Computed values

Compound  Symmetry  Theory  Remark  Result
yttrium orthoaluminate  Pnma  diffusion Monte Carlo on cohesion (with LDA's fixed nodes, against r2SCAN)  -  cohesive energy correction ΔE_coh from diffusion quantum Monte Carlo 0.08 eV/atom
BaNi2Fe2N4  P21/m  r²SCAN  the magnetic order is undecided  maximum local magnetic moment 2.57 μ_B; μ_0M_s 0.04 T; magnitude of the spin polarisation of the Fermi-level density of states 6 %